Pd2S3 (space group Cmcm) was studied in r2SCAN+rVV10, where its bulk elastic modulus equals 38 GPa.